Calculated properties

Cs2SnGeCl6 (space group Fm-3m) by HSE06 -> formation energy per atom -1.4 eV/atom
NbHfLuO6 (space group #7) by HSE06 -> formation energy per atom -3.3 eV/atom
UPaO4Cl2 (space group #11) by r2SCAN+rVV10 -> formation energy per atom -3.3 eV/atom
YCsF4 (space group #63) by HSE06 -> computed energy band gap 8.3 eV
chromatite (CrCaO4) by r²SCAN -> computed energy band gap 2.6 eV
BiSrO2Cl (space group #12) by r2SCAN+rVV10 -> formation energy per atom -2.3 eV/atom
PbHfP2O8 (space group #12) by r2SCAN+rVV10 -> magnetization M 0.0 μB per atom
CaPb2TeO6 (space group R-3) by r²SCAN -> density ρ 7.84 g/cc, E_compound − E_competing phases 6 meV atom⁻¹, cohesive energy (E_coh) 4.43 eV/atom [observed: CaPb2TeO6 (monoclinic): density = 7.888 g/cm³ (X-ray density)]
MnSbO2(OH) (space group Cc) by r2SCAN+U -> formation energy per atom -1.5 eV/atom
ScNbO4 (space group P21/c) by r²SCAN -> formation energy per atom -3.3 eV/atom
Cu4TiS4 (space group I-42m) by r²SCAN -> density ρ 4.63 g/cc, E_compound − E_competing phases -52 meV atom⁻¹, cohesive energy (E_coh) 4.29 eV/atom
WMnCuS4 (space group #112), element: Mn by PBEsol+U+V -> mean linear-response U 6.10 eV, mean linear-response V (metal–ligand) 0.47 eV, d-projected weight at the valence-band maximum (VBM) within PBEsol+U+V 54 %
CaO by r²SCAN -> formation energy per atom -3.2 eV/atom [observed: formation enthalpy = -636 kJ/mol (298 K)]
ThOSe (space group #129) by PBE -> magnetization M 0.0 μB per atom
Mn2PaP2 (space group #139) by r²SCAN -> volume 15 Å3/atom
HfB2O5 (space group Pnnm) by r²SCAN -> volume 12 Å3/atom
Cu2YLiAs2 (space group #164) by r²SCAN -> volume 16 Å3/atom
AuNaTe4 (space group #14) by r2SCAN+rVV10 -> density ρ 6.52 g/cc, E_compound − E_competing phases 91 meV atom⁻¹, cohesive energy (E_coh) 2.74 eV/atom
Li3AsSe3 (space group #161) by r²SCAN -> formation energy per atom -1.0 eV/atom
RhScB2 (space group #62) by r²SCAN -> volume 11 Å3/atom
AlGdI (space group #164) by r2SCAN+rVV10 -> largest local moment 7.16 μ_B, saturation magnetization 0.94 T, Fermi-level spin polarization magnitude 31 %, FM stabilisation energy against the most favourable competing order -14 meV per magnetic atom
TiZrSi (space group #139) by r²SCAN -> magnetization M 0.0 μB per atom
K2HfS3 (space group Fddd) by G0W0 with the Bethe-Salpeter equation (from r2SCAN) (remark: estimated for the indirect exciton, with the direct one at 3.31 eV) -> computed G0W0+BSE optical gap 3.12 eV
Al4Au3 (space group #220) by PBE -> formation energy per atom -0.3 eV/atom